interfacial Ge dangling bond (Si₂Ge back-bonds) at SiO2 on unstrained Si0.25Ge0.75(001), 1.4 Å into the Si0.25Ge0.75 from interface 1, total charge 0, reaction: Ge-H → bare Ge + H in a nearby bond by DFT-r2SCAN (remark: one path at one site in one model; the same calculation in HSE06 missed its lab check) => reaction energy, ΔE 1.53 eV